{"formula": "coherently strained Si0.75Ge0.25 on (001) silicon", "case": "Si atom (bonded to 3 Si at 2.35 to 2.50 Å; 2.0 Å from the defect's centre; 7.6 Å into the Si0.75Ge0.25 from the other interface) at a Si vacancy (charge -1; spin moment 1 μB; 7.6 Å into the Si0.75Ge0.25 from the interface) in a stack", "xc": "PBEsol ΔSCF on HSE06 geometries", "remark": "atoms' shifts narrowly missed their lab check; one small model of the interface; the frozen core made Si's shifts 12% too large in test molecules", "ΔEB^initial(Si 2p) vs. the same atom without the defect [eV]": 0.17}
{"formula": "SiO2-covered Si(110)", "case": "Si atom (bonded to 3 Si at 2.33 to 2.36 Å; 2.2 Å from the defect's centre; 2.9 Å into the Si from the interface) at a Si vacancy (charge -1; spin moment 1 μB; 2.9 Å into the Si from the interface) in a stack", "xc": "PBEsol ΔSCF on HSE06 geometries", "remark": "atoms' shifts narrowly missed their lab check; one small model of the interface; the frozen core made Si's shifts 12% too large in test molecules", "ΔE_init(Si 2p) relative to the mean binding energy inside the defect-free Si [eV]": -0.60, "Si 2p final-state shift, referenced to the mean peak position in the interior of the pristine Si [eV]": -0.33}
{"formula": "SiO2/Si0.75Ge0.25(001) strained to Si", "case": "Si atom (bonded to 4 Si at 2.35 to 2.37 Å; 2.4 Å from the defect's centre; 2.0 Å into the Si0.75Ge0.25 from the interface) at a Si vacancy (charge -1; spin moment 1 μB; 3.4 Å into the Si0.75Ge0.25 from the interface) in a stack", "xc": "PBEsol ΔSCF on HSE06 geometries", "remark": "atoms' shifts narrowly missed their lab check; one small model of the interface; the alloy is an ordered stand-in; atoms move off their sites; a bond of the stack has broken; the defect has rebonded away from its first site; the frozen core made Si's shifts 12% too large in test molecules", "ΔEB^initial(Si 2p) vs. the same atom without the defect [eV]": -0.43, "final-state relaxation contribution to the Si 2p BE shift vs. the same atom with no defect [eV]": 0.00}
{"formula": "Si3N4 on the polar planes of GaN", "case": "Si atom (bonded to 3 N at 1.73 to 1.80 Å; 1.7 Å from the defect's centre; 4.5 Å into the amorphous Si3N4 from the interface at the Ga face (0001) of GaN) at an N vacancy (charge 0; spin moment 1 μB; 3.4 Å into the amorphous Si3N4 from the interface at the Ga face (0001) of GaN) in a stack", "xc": "PBEsol ΔSCF on HSE06 geometries", "remark": "atoms' shifts narrowly missed their lab check; one small model of the interface; the frozen core made Si's shifts 12% too large in test molecules", "ΔE_init(Si 2p) relative to the mean binding energy inside defect-free a-Si3N4 [eV]": -0.10, "Si 2p final-state shift, referenced to the mean peak position in the interior of the pristine amorphous Si3N4 [eV]": -0.67}